First-principles data

| Compound | Space group | System | Functional | Result |
|---|---|---|---|---|
| orthorhombic AgCu₂AsSe₄ | Fmm2 | - | r2SCAN | lattice parameter along the a axis 8.208 Å; lattice constant b 8.210 Å; cell parameter along the c axis 10.81 Å; crystallographic density D_x 5.706 g/cm^3; mean nearest-neighbour distance 2.430 Å; average bond length from As to its 4 closest atoms 2.412 Å |
| cubic Sr₂FeNiO₆ | Fm-3m | neutral missing Ni atom, calculated in a cell of 40 atoms | r2SCAN+rVV10 | mean density of states in a window of roughly ±0.4 eV centred on E_F 0.544 states/eV per atom; net spin magnetisation per cell 18.31 μ_B; maximum atom-resolved spin moment 2.907 μ_B |
| TiNiCuZn | F-43m | Fe substituting for Cu, 1 in 8 | SevenNet-l3i5 (machine-learned potential) | ΔE_sub -0.18 eV |
| monoclinic Cd₅HgS₃Se₃ | Cm | - | r2SCAN | average bond length from Hg to its 4 closest atoms 2.619 Å; average bond length from Cd to its 4 closest atoms 2.605 Å |